First-principles data

## ScSb$_{3}$STe$_{5}$ in R3m
HSE06 results
remark: doubtful: it includes the strain energy of another functional's geometry
energy of formation: -0.44 eV per atom

## W2V3 in Fmmm
RPA@r2SCAN results
energy of formation: 0.00 eV per atom

## K$_{4}$H$_{3}$F in I4/mmm
r2SCAN results
energy of formation: -0.94 eV per atom

## intermetallic Ni$_{3}$AuSn$_{2}$ in P6/mmm
HSE06 results
remark: doubtful: it includes the strain energy of another functional's geometry
energy of formation: -0.10 eV per atom